Calculated properties

| formula | symmetry | case | functional | remark | result |
|---|---|---|---|---|---|
| ordered Ga₀.₂Al₀.₈N | Cmc2₁ | - | HSE | - | calculated bandgap energy 5.07 eV |
| BaLa22ThOTe47 | P1 | - | r²SCAN | - | net spin moment 0.00 μB/atom |
| KSrCa3Co8GaGe7 | I4mm | - | HSE | - | calculated bandgap energy 0.00 eV |
| WYC₂ | Pnma | - | r²SCAN | - | mass per unit volume 9.46 g/cm^3; decomposition energy ΔE_d (compound minus competing phases) 6 meV atom⁻¹; cohesion energy 7.21 eV atom⁻¹; N(E_F) 0.28 per eV per atom |
| ZrLa₂PbO₇(101) slab | Imma | - | r²SCAN | - | surface formation energy 1.15 J m⁻² |
| Ti₂CN | P4/mmm | neutral N vacancy, N-rich | r²SCAN | - | E_form 3.05 eV |
| Be₄Ca₃P₄F₂ | I4/mmm | carriers: holes | HSE | or more | largest eigenvalue of the HSE06 hole effective mass tensor 50 mₑ |
| quadruple perovskite Ru₄Cu₃NdO₁₂ | - | - | r²SCAN | 4f moments left out | net spin moment 0.20 μB/atom |